DFT results

PBEsol predicts that delafossite CuO2Y (space group #166) (ε_[0001] = -0.5%, uniaxial) has a unit-cell parameter a of 3.518 Å, a c-axis lattice parameter of 16.85 Å, a density of 5.088 g/cc, a mean nearest-neighbour distance of 1.918 Å, a shortest Cu–X distance (X in the first shell) of 1.802 Å and a longest Cu bond length in the first coordination shell of 1.802 Å. Measurements on unstrained CuO2Y (delafossite, R-3m) find a = 3.533, c = 17.136 Å.
LAK predicts that GeHfO8SiZr (space group #119) has a computed minimum vertical band gap of 5.649 eV.
LDA gives Au5HI4 (space group #139) (remark: without LO-TO splitting) a top zone-centre optical mode of 424 1/cm.
HSE06@PBE gives KBe2BO3F2 (space group R32) (at 5 GPa) a computed minimum vertical band gap of 9.392 eV.
PET-OMAD-S+D3(BJ) (machine-learned potential) predicts that Ga4Se3Te (space group #164) (ordered P-3m1 structure with 17% unlike-atom pairs) has an average volume per atom of 24 Å3/atom.
MACE-MPA-0 (machine-learned potential) gives FeNi6Os (space group #12) a B_0 of 238 GPa.
PBEsol predicts that V4Co4N (space group Imm2) (-1% uniaxial strain along [010]) has a magnetic moment of 0.1 μ_B/atom.
r²SCAN+rVV10 gives Al2B2O7Sr (space group #155) (lattice parameters set to BaAl2B2O7 values) an electron effective mass of 0.53 m_0.